Computed values

B2 Ca1 O6 Ti1 (R$\bar{3}$); r2SCAN; theoretical smallest valence-to-conduction band separation at the same k-point 3.56 eV
Co3 Ni1 Si2 (P2$_{1}$/m); r2SCAN; maximum magnetic moment on an individual atom 1.08 μ_B; μ$_{0M}$ 0.41 T; magnitude of the spin polarisation of the Fermi-level density of states 32 %; ferromagnetic stabilization energy relative to the lowest competing magnetic order 14 meV per magnetic atom
ThCuPO (P4/nmm); r2SCAN+rVV10; mass per unit volume 9.13 g/cc; energy relative to the most stable decomposition products -54 meV/atom; cohesive energy E$_{c}$ 6.43 eV/atom; electronic DOS g(E$_{F}$) 0.04 per eV per atom
Mg3SiS4Br2 (Pnma); r2SCAN; formation enthalpy -1.43 eV/atom
manganese(II) phosphide (Mn$_{3}$P$_{2}$) (P$\bar{4}$m2); r2SCAN; maximum magnetic moment on an individual atom 4.14 μ_B; μ$_{0M}$ 0.64 T; ferromagnetic stabilization energy relative to the lowest competing magnetic order -253.1 meV per magnetic atom
B6 Se1 (R$\bar{3}$m); r2SCAN+rVV10; net spin moment 0.00 Bohr magnetons per atom
boron oxyfluoride (BOF) (Pbca); r2SCAN+D4; volume 9.2 A^3/atom
Nd2 O4 (C2/m); HSE06 (remark: 4f levels left out); theoretical smallest valence-to-conduction band separation at the same k-point 5.42 eV
K3InBr4 (Pm-3m); HSE06; theoretical smallest valence-to-conduction band separation at the same k-point 2.66 eV
As2 Sr1 Zr1 (R$\bar{3}$m); HSE06; formation enthalpy -1.31 eV/atom
Mn3GeN4 (I-42m); r2SCAN; volume 11.4 A^3/atom
Rb1 Rh2 Te2 (I4/mmm); r2SCAN+rVV10 (remark: the magnetic order is undecided); net spin moment 0.16 Bohr magnetons per atom
Ag2ZnCl4 (P21/m); r2SCAN; net spin moment 0.00 Bohr magnetons per atom
Mn3 Sb4 Ti1 (P6$_{3}$/mmc); r2SCAN; maximum magnetic moment on an individual atom 3.81 μ_B; μ$_{0M}$ 0.76 T; magnitude of the spin polarisation of the Fermi-level density of states 23 %; ferromagnetic stabilization energy relative to the lowest competing magnetic order 48 meV per magnetic atom
manganese fluorosilicate (MnSiF$_{6}$) (R$\bar{3}$); r2SCAN; formation enthalpy -3.25 eV/atom
Hf1 Se4 Sr2 (Pbam); r2SCAN+rVV10; volume 27.9 A^3/atom
B1 Ir1 Y1 (P2$_{1}$3); PBE; mass per unit volume 9.84 g/cc; energy relative to the most stable decomposition products 49 meV/atom; cohesive energy E$_{c}$ 6.61 eV/atom; electronic DOS g(E$_{F}$) 0.93 per eV per atom
Cu2ZnTiSe4 (I-4); HSE06; theoretical smallest valence-to-conduction band separation at the same k-point 1.97 eV
ordered Cs$_{0.75}$Li$_{0.25}$Pb (P$\bar{4}$m2); r2SCAN; mass per unit volume 5.40 g/cc; cohesive energy E$_{c}$ 2.22 eV/atom
Ni2 Se2 Tl1 (I4/mmm); r2SCAN+rVV10; shear modulus of elasticity 23 GPa; Young modulus 61 GPa
K3 O12 W4 (P4/mmm), element: K; r2SCAN; average binding energy of the K atoms 2.72 eV/atom; mean deinsertion voltage from the starting composition to the K-free host 2.72 V; volume expansion on K insertion, relative to the empty host 7.8 %; ΔE vs. competing phases (all K extracted) 45 meV/atom
Ag1 O5 P1 Tc1 (Pna2$_{1}$); r2SCAN; mass per unit volume 5.24 g/cc; energy relative to the most stable decomposition products 51 meV/atom; cohesive energy E$_{c}$ 5.01 eV/atom
nickel orthosilicate (Ni$_{2}$SiO$_{4}$) (Pnma); r2SCAN+U; bulk modulus B 162 GPa; vs experimental value: bulk modulus = 165.3 GPa (olivine, single crystal, 298 K, adiabatic, Hill average of single-crystal constants, Brillouin scattering)
Hf4H7 (P-42m), no spin; r2SCAN; bulk modulus B 152 GPa